Simulation summary

According to r²SCAN, Si: the Si(001) surface with 1 Cl and 2 H added, structure c50530 has a ΔE vs. initial structure of -7.26 eV. At the r²SCAN level, HfO2: polar orthorhombic HfO2 with 2 Si added, and 2 Hf and 1 O removed, in charge state +2, structure ce8278 shows a ΔE vs. initial structure of -0.36 eV.